Calculated properties

ωB97M-V/SMD//B3LYP-D4 with no outer waters run on the aqueous conversion of [Cd(C2H7NO)(H2O)4]²⁺ (octahedral, singlet, ligand bound by 1 alcohol OH and 1 amine N, protonated at coordinated alcohol O) to [Cd(C2H7NO)(H2O)3]²⁺ (trigonal bipyramidal, singlet, ligand bound by 1 alcohol OH and 1 amine N, protonated at coordinated alcohol O), balanced by liquid water; ligand, in any protonation state: ethanolamine (remark: not checked against measurements) finished: standard Gibbs energy change (ΔG°, 25 °C) = 10.8 kJ mol⁻¹
ωB97M-V/SMD//B3LYP-D4 run on the first transition state in the aqueous cleavage of the Si-N bond of Si(CH3)(OH)2-NHSiH3 (a cluster model of SiCN) by water (helped by H3PO4), 3 further explicit waters, etchant at 1 mol/L, associative path; at this point: Si-O forms finished: WBI(Si–N_leaving) = 0.48, intrinsic atomic orbital partial charge on the central silicon atom = 1.75 e, IAO charge q(N) of the leaving atom = -0.95 e, Wiberg index for the partially formed Si-O bond = 0.22